DFT results

Compound	Space group	Case	Functional	Remark	Change in defect formation energy at -1.5% volumetric strain under hydrostatic deformation [meV]	Change in defect formation energy at +1.5% volumetric strain under hydrostatic deformation [meV]	Change in defect formation energy at -2% biaxial strain in the (111) plane [meV]	Change in defect formation energy at +2% biaxial strain in the (111) plane [meV]	Strain-induced shift in formation energy, uniaxial stress along [100], ε = -1% [meV]	Strain-induced shift in formation energy, uniaxial stress along [100], ε = +1% [meV]
cubic Pt	Fm3̄m, No. 225	point defect Ir_Pt	PBEsol	this method missed its lab check	-27	27	-8	45	-2	4